DFT results

According to DD-PBE0 on HSE06 geometries, Cl on O's site next to La on Zr's site in monoclinic ZrO2 [P21/c] (charge -1, spin 1/2, on the O site with 3 Zr at a mean 2.09 Å, about C1 symmetry, nucleus: Zr with 7 O at 2.06 to 2.30 Å, 3.09 Å from the atom with the most spin) (remark: not checked against measurements) has an e²qQ/h (⁹¹Zr) of 12.3 MHz. At the r²SCAN on HSE06 geometries level, S replacing N adjacent to Zr replacing Al in wurtzite AlN [P6₃mc, hexagonal] (charge +1, spin 1/2, about Cs symmetry, nucleus: Zr with 4 N at 2.04 to 2.42 Å and 1 S at 2.44 Å, part of the defect and with the most spin) (remark: not checked against measurements) shows an e²qQ/h (⁹¹Zr) of -22.7 MHz. At the PBEsol on HSE06 geometries level, Ti replacing Hf adjacent to a H interstitial defect in HfZrO₄ [Pc, monoclinic] (polar orthorhombic phase, Hf and Zr in alternate (001) planes, charge -3, spin 1, about C1 symmetry, nucleus: Zr with 7 O at 2.07 to 2.34 Å, 3.4 Å from the atom with the most spin) (remark: not checked against measurements) shows an e²qQ/h (⁹¹Zr) of 19.8 MHz. At the DD-PBE0 on HSE06 geometries level, a vacant O site in tetragonal ZrSiO₄ [I4₁/amd, tetragonal] (charge +1, spin 1/2, about Cs symmetry, nucleus: Zr with 7 O at 2.03 to 2.27 Å, 3.78 Å from the atom with the most spin) (remark: this charge is never the stable one) shows an e²qQ/h (⁹¹Zr) of -53.9 MHz and a local spin population from Voronoi analysis of 0.073 electrons.